Calculated properties

Within rev-vdW-DF2, the band of the Mo-O stretch of O bonded to Mo (one mode per cell) at the reacting site before the step O-MoOCl3* + NH3 → O-MoOCl2(NH2)* + HCl (earlier: MoOCl4 binds at O-H and loses Cl as HCl) on alpha-cristobalite SiO<sub>2</sub> (101) surface carrying 4.9 × 10¹⁴ single silanols/cm² (1.6 nm² cell) is found to have a ⟨d⟩ of the stretching bonds of 1.666 Å.